First-principles data

compound  symmetry  case  method  remark  result  lab value
ordered Mg0.25Zn0.25Cd0.5Se  Cm, no. 8  -  r²SCAN  -  relative permittivity ε_r (electronic contribution, averaged over directions) 5.812; polarization-averaged long-wavelength refractive index 2.411  -
BeCdZn3Se5  Imm2  -  GGA-PBEsol  doubtful  relative permittivity ε_r (electronic contribution, averaged over directions) 7.268; polarization-averaged long-wavelength refractive index 2.696  -
Na3Sr3AsSb2  P-62m, no. 189  P = 1.5 GPa  GGA-PBEsol  doubtful  relative permittivity ε_r (electronic contribution, averaged over directions) 9.306; polarization-averaged long-wavelength refractive index 3.050  -
ordered SbIn0.5Ga0.5S3  R3, no. 146  -  GGA-PBEsol  doubtful  relative permittivity ε_r (electronic contribution, averaged over directions) 12.59; polarization-averaged long-wavelength refractive index 3.548  -
Na2SrSe2 (sodium strontium selenide)  P-3m1, no. 164  -  r²SCAN  -  relative permittivity ε_r (electronic contribution, averaged over directions) 4.012; polarization-averaged long-wavelength refractive index 2.003; double refraction (n_e − n_o) -0.026  -
ordered Cd0.25Zn0.75Te  R3m, no. 160  -  r2SCAN+D3(BJ)-ATM  -  relative permittivity ε_r (electronic contribution, averaged over directions) 7.826; polarization-averaged long-wavelength refractive index 2.797  -
ordered K1.5Na0.5WO4  P-3m1, no. 164  -  r²SCAN  -  relative permittivity ε_r (electronic contribution, averaged over directions) 2.586; polarization-averaged long-wavelength refractive index 1.608; double refraction (n_e − n_o) 0.031  -
YSc3O8 (yttrium scandium oxide)  Cm, no. 8  +1.6% (010) biaxial strain  r2SCAN+D3(BJ)-ATM  -  relative permittivity ε_r (electronic contribution, averaged over directions) 4.333; polarization-averaged long-wavelength refractive index 2.082  -
MgAg2SiSe2S2  Pc  -  GGA-PBEsol  doubtful  relative permittivity ε_r (electronic contribution, averaged over directions) 6.712; polarization-averaged long-wavelength refractive index 2.591  -
ordered LiCl0.5I0.5  I-42d, no. 122  +3% equibiaxial strain in (001), other strain components zero  AM05  -  relative permittivity ε_r (electronic contribution, averaged over directions) 2.831; polarization-averaged long-wavelength refractive index 1.683; double refraction (n_e − n_o) 0.006  -
ordered MgAl0.5In1.5Se4  R-3m, no. 166  -  r²SCAN  -  relative permittivity ε_r (electronic contribution, averaged over directions) 6.708; polarization-averaged long-wavelength refractive index 2.590  -
BaMgAsH  P3m1, no. 156  -  r²SCAN  -  relative permittivity ε_r (electronic contribution, averaged over directions) 7.184; polarization-averaged long-wavelength refractive index 2.680  -
ordered AuAlSe0.5S1.5  P1, no. 1  -  r²SCAN  -  relative permittivity ε_r (electronic contribution, averaged over directions) 7.908; polarization-averaged long-wavelength refractive index 2.812  -
FrK2I2Cl  Cm, no. 8  -  r²SCAN  -  relative permittivity ε_r (electronic contribution, averaged over directions) 2.645; polarization-averaged long-wavelength refractive index 1.626  -
MgZn3S2Te2  Amm2  -  GGA-PBEsol  doubtful  relative permittivity ε_r (electronic contribution, averaged over directions) 7.086; polarization-averaged long-wavelength refractive index 2.662  -
scheelite-type zirconium silicate  -  -  DFT-LDA  -  relative permittivity ε_r (electronic contribution, averaged over directions) 4.577; polarization-averaged long-wavelength refractive index 2.139; double refraction (n_e − n_o) -0.014  ZrSiO4 (zircon): refractive index 1.923 (at 589 nm, 293 K, birefringent crystal); ZrSiO4 (zircon, I41/amd): electronic permittivity 3.84 (above 10^12 Hz), size of the birefringence 0.058 (single crystal, at 589 nm)
ordered MgSe0.4Te0.6  I-4m2, no. 119  -  DFT-LDA  -  relative permittivity ε_r (electronic contribution, averaged over directions) 5.377; polarization-averaged long-wavelength refractive index 2.319; double refraction (n_e − n_o) 0.004  -
ordered Zn0.75Hg0.25S0.75Se0.25  Amm2, no. 38  -  GGA-PBEsol  doubtful  relative permittivity ε_r (electronic contribution, averaged over directions) 7.434; polarization-averaged long-wavelength refractive index 2.727  -
K2PdClBr3  Amm2, no. 38  -  GGA-PBEsol  doubtful  relative permittivity ε_r (electronic contribution, averaged over directions) 3.123; polarization-averaged long-wavelength refractive index 1.767  -
Lu2TaNbO8  P2  -  r2SCAN+D3(BJ)  -  relative permittivity ε_r (electronic contribution, averaged over directions) 4.570; polarization-averaged long-wavelength refractive index 2.138  -
AuAgS4  P2/c  -  GGA-PBEsol  doubtful  relative permittivity ε_r (electronic contribution, averaged over directions) 15.42; polarization-averaged long-wavelength refractive index 3.926  -
KRb3BrCl3F4  Amm2, no. 38  -  r²SCAN  -  relative permittivity ε_r (electronic contribution, averaged over directions) 2.546; polarization-averaged long-wavelength refractive index 1.596  -
BaSrAuSb  F-43m  -  EV93  doubtful  relative permittivity ε_r (electronic contribution, averaged over directions) 17.89; polarization-averaged long-wavelength refractive index 4.230  -
K2NaN9 (potassium sodium nitride)  C2/m, no. 12  -  r²SCAN  -  relative permittivity ε_r (electronic contribution, averaged over directions) 2.198; polarization-averaged long-wavelength refractive index 1.482  -